DFT results

## (001) face of silicon (2×1 structure, rest of the surface covered with H), band of the twist of BH2 bonded to Ge and Si (one mode per cell) at the reacting site after the step BH3(g) → BH2* + H* (at the two atoms of one dimer (bare Si and bare Ge)), 2.4 nm² cell
rev-vdW-DF2 results
remark: the product may have lower forms
harmonic frequency: 668 1/cm

## α-cristobalite SiO2(101) with 4.9 single silanols per nm², gain peak (mostly the scissor of CH2 bonded to C and Si) in the infrared difference spectrum (after less before, reacting groups only, field normal to the surface, 20 cm-1 line width) of the step O-H* + Si(nPr)(OMe)3 → O-Si(nPr)(OMe)2* + MeOH, 1.6 nm² cell
r2SCAN+rVV10 results
remark: such values missed their lab check in r2SCAN+rVV10; the product may have lower forms
harmonic frequency: 1432 1/cm